Simulation summary

perovskite-phase SrTiO₃ with Ba occupying 6 of the Sr sites and Zr occupying 6 of the Ti sites in 8 formula units (SG Cm, 1 SQS cell, unstressed) was studied in PBEsol (remark: not checked against measurements), where its calculated energy gap equals 2.80 eV. a monolayer of TaOCl₂ isostructural with NbOI₂ (optimized from a polar starting geometry) was studied in HSE06 on r2SCAN+rVV10 geometries (remark: not checked against measurements; it has no polar well), where its calculated energy gap equals 1.88 eV. Within HSE06 on r2SCAN+rVV10 geometries, polar orthorhombic (Pca21) Hf0.5Zr0.5O2 with Sc on 9.38% of the cation sites and P on 9.38% of the cation sites (stress-free, one quasi-random Hf13Zr13Sc3P3O64 cell) (remark: not checked against measurements) is found to have a calculated energy gap (counting any defect levels) of 5.43 eV. Within HSE06 on r2SCAN+rVV10 geometries, rutile TiO₂ codoped with 1 Gd_Ti and 1 Ta_Ti per 16 f.u. (space group Cm, lowest-energy configuration sampled, fully relaxed at zero pressure) (remark: not checked against measurements; the rutile cell can't hold a distortion that may lower it; 4f levels left out) is found to have a calculated energy gap of 3.39 eV. Ba-doped polar orthorhombic ZrO₂ (Pca2₁) with Ba on 6.25% of cation sites and charge-compensating vacancies on 3.12% of O sites (epitaxially strained to the (001) plane of the polar phase at +2% biaxial strain, in its own lowest-energy orientation, single Zr₃₀Ba₂O₆₂ SQS) was studied in r2SCAN+rVV10 (remark: not checked against measurements), where its calculated energy gap (counting any defect levels) equals 4.16 eV. Within DD-PBE0 on r2SCAN+rVV10 geometries, Zr-substituted perovskite PbTiO₃ (2 Zr on Ti sites per 8 formula units) (single stress-free SQS cell, P4mm) (remark: not checked against measurements; functionals give different forms of the perovskite cell) is found to have a calculated energy gap of 3.26 eV. perovskite BaTiO3 with 1 Al for Ti and 1 Nb for Ti in 8 formula units (lowest arrangement found, stress-free, space group Cm) was studied in DD-PBE0 on r2SCAN+rVV10 geometries (remark: not checked against measurements), where its calculated energy gap equals 3.37 eV. Within HSE06 on r2SCAN+rVV10 geometries, antipolar orthorhombic (Pbca) Hf0.5Zr0.5O2 with Gd on 12.5% of the cation sites and compensating vacancies on 3.12% of the O sites (clamped to the polar phase's (111) plane at 0% biaxial strain, in its own lowest orientation, one quasi-random Hf14Zr14Gd4O62 cell) (remark: not checked against measurements; 4f levels left out) is found to have a calculated energy gap (counting any defect levels) of 5.30 eV. Within LDA, a bilayer of α-In2Se3-type Ga2Te3 (fourfold side down) in AbBcA CbBaC stacking (anion positions in capital letters, lowest atomic plane first) (remark: not checked against measurements; rough, as the gap is nearly or fully closed; a layer's own planes slip at some shifts, so it may keep its form only by symmetry; a negative gap means that bands overlap) is found to have a calculated energy gap of -0.10 eV. Be-doped polar orthorhombic HfO₂ (Pca2₁) with Be on 3.12% of cation sites and charge-compensating vacancies on 1.56% of O sites (epitaxially strained to the (111) plane of the polar phase at 0% biaxial strain, in its own lowest-energy orientation, single Hf₃₁BeO₆₃ SQS) was studied in HSE06 on r2SCAN+rVV10 geometries (remark: not checked against measurements), where its calculated energy gap (counting any defect levels) equals 5.40 eV. Within PBEsol, perovskite-phase CaTiO₃ with Na occupying 4 of the Ca sites and Ta occupying 4 of the Ti sites in 8 formula units (one SQS supercell relaxed to zero stress, P1 symmetry) (remark: not checked against measurements) is found to have a calculated energy gap of 2.53 eV. Within HSE06 on r2SCAN+rVV10 geometries, perovskite CaTiO3 with 1 Ba for Ca and 1 Hf for Ti in 8 formula units (one quasi-random cell, stress-free, space group P1) (remark: not checked against measurements) is found to have a calculated energy gap of 4.05 eV. HfO₂:Ba,Mo (6.25 and 6.25 cat%, respectively) in the monoclinic P21/c phase (zero stress, one Hf₂₈Ba₂Mo₂O₆₄ special quasirandom structure (SQS)) was studied in HSE06 on r2SCAN+rVV10 geometries (remark: not checked against measurements), where its calculated energy gap (counting any defect levels) equals 3.13 eV. Within optB86b-vdW, parallel AbC AbC-stacked bilayer CaBr₂ (CdI₂-type) (anion positions in capital letters, lowest atomic plane first) (remark: not checked against measurements) is found to have a calculated energy gap of 4.70 eV. Within LDA, the antipolar Pbca phase of HfO₂ with 6.25% cation-site Al and 3.12% anion-site H substitution (zero stress, one Hf₃₀Al₂O₆₂H₂ special quasirandom structure (SQS)) (remark: not checked against measurements) is found to have a calculated energy gap (counting any defect levels) of 4.11 eV. a single layer of SnS-type SnSiSSe with Si and Se in the upper sublayer and Sn and S in the lower sublayer (optimized from a polar starting geometry) was studied in HSE06 on r2SCAN+rVV10 geometries (remark: not checked against measurements; another form is lower than the polar one), where its calculated energy gap equals 1.42 eV. polar orthorhombic (Pca21) Hf0.5Zr0.5O2 with Al on 6.25% of the cation sites and H on 3.12% of the anion sites (stress-free, one quasi-random Hf15Zr15Al2O62H2 cell, uniform polarization reversal with the polar and spacer layers swapping roles) was studied in HSE06 on r2SCAN+rVV10 geometries (remark: the band's highest image may be no saddle), where its calculated energy gap (at the transition state) equals 5.91 eV. Within r²SCAN, Y/Ge co-doped ZrO₂ (12.5/6.25 cat.%, antipolar o-phase, Pbca) with 3.12% of its O sites vacant for charge balance (zero stress, one Zr₂₆Y₄Ge₂O₆₂ special quasirandom structure (SQS)) (remark: not checked against measurements) is found to have a calculated energy gap (counting any defect levels) of 4.12 eV. La-doped polar orthorhombic ZrO₂ (Pca2₁) with La on 6.25% of cation sites and charge-compensating vacancies on 1.56% of O sites (epitaxially strained to the (001) plane of the polar phase at 0% biaxial strain, in its own lowest-energy orientation, single Zr₃₀La₂O₆₃ SQS) was studied in r²SCAN (remark: not checked against measurements), where its calculated energy gap (counting any defect levels) equals 3.88 eV. perovskite-phase CaTiO₃ with Bi occupying 4 of the Ca sites and Sc occupying 4 of the Ti sites in 8 formula units (single special quasirandom structure, fully relaxed (zero stress), SG Cc) was studied in HSE06 on r2SCAN+rVV10 geometries (remark: not checked against measurements), where its calculated energy gap equals 3.91 eV. Zn-Mo co-doped h-BN-like GaN (37.5% Zn, 12.5% Mo of cation sites), constrained to be planar (zero stress, one Ga₂₄Zn₁₈Mo₆N₄₈ special quasirandom structure (SQS)) was studied in r2SCAN+rVV10 (remark: the same calculation in HSE06 missed its lab check; a structure wasn't relaxed in its final electronic state; an electronic state is unsure; a structure has almost no gap, so the k-mesh may be too coarse), where its calculated energy gap (counting any defect levels) equals 0.03 eV. Al-doped polar orthorhombic Hf₀.₂₅Zr₀.₇₅O₂ (Pca2₁) with Al on 6.25% of cation sites and charge-compensating vacancies on 1.56% of O sites (stress-free, one SQS (Zr₂₃Hf₇Al₂O₆₃), homogeneous switching, polar layers become spacers and spacers become polar) was studied in HSE06 on r2SCAN+rVV10 geometries, where its calculated energy gap (at the transition state) equals 5.21 eV. Within HSE06 on r2SCAN+rVV10 geometries, wurtzite-structure GaN containing 4.17 at.% strontium and 4.17 at.% hafnium relative to total cations (zero pressure, single Ga₄₄Sr₂Hf₂N₄₈ SQS realization, uniform (no nucleation or domain walls) switching through the layered hexagonal structure) is found to have a calculated energy gap (at the transition state) of 2.53 eV. polar orthorhombic ZrO₂ (space group Pca2_1) with 6.25% of the cations replaced by Zn and 6.25% by Mo (fully relaxed, one Zr₂₈Zn₂Mo₂O₆₄ SQS, lowest unconstrained polarization switching pathway found for 32 f.u.) was studied in HSE06 on r2SCAN+rVV10 geometries (remark: the saddle is unconfirmed), where its calculated energy gap (at the transition state) equals 3.55 eV. Within LDA, Zn-substituted BeO in the zinc blende structure, with a Zn cation site fraction of 41.7% (zero stress, one Be₂₈Zn₂₀O₄₈ special quasirandom structure (SQS)) (remark: the same calculation in HSE06 missed its lab check) is found to have a calculated energy gap (counting any defect levels) of 2.98 eV.